Compound, Space group, Method, Mean Bader charge (Yb) [e], Mean Bader charge (Ta) [e], Mean Bader charge (O) [e]
Yb3TaO6, C2/m, DFT (r2SCAN), 1.81, 2.97, -1.40